Computed values

L12 Ir3Nb, (311) surface, thickness t = 3.5 Å; r²SCAN; E_vac − EF 4.60 eV
GdInPt2, (10-10)-oriented film, ~8 Å thick, outermost Gd replaced by La; GGA-PBEsol; E_vac − EF 3.57 eV
orthorhombic Mn5Nb6Ru (space group Immm), (001) surface, thickness t = 6.5 Å; HSE (remark: doubtful); E_vac − EF 4.24 eV
Zr2CoGe (space group P21/m), (001) surface, 13.7 Å film; r²SCAN; E_vac − EF 2.85 eV